## hydroxylated (101) face of α-cristobalite SiO2 with 4.9 OH nm⁻² present as single silanols, band of the skeletal bend at C bonded to three C and Ru (mixed with the C-C stretch of CH3 bonded to C; the highest in wavenumber of 4 such; one mode per cell) at the reacting site after the step O-H* + Ru(EtCp)(dmpd) → O-Ru(dmpd)* + EtCpH (dmpd = 2,4-dimethylpentadienyl), computational cell 1.6 nm² in area
DFT-PBEsol results
remark: such values missed their lab check in r2SCAN+rVV10; the product may have lower forms
wave number (harmonic): 851 1/cm

## β-Si3N4(0001) with 6.0 NH2 and 6.0 NH per nm², band of the N-H stretch of hydrogen-bonded NH bonded to two Si (the higher in wavenumber of 2 such; one mode per cell) at the reacting site after the step N-H* + SiCl4 → N-SiCl3* + HCl, 1.5 nm² cell
r2SCAN+rVV10 results
remark: such values missed their lab check in r2SCAN+rVV10; the product may have lower forms
wave number (harmonic): 3288 1/cm
harmonic frequency ω of the deuterated analog (D for H): 2402 1/cm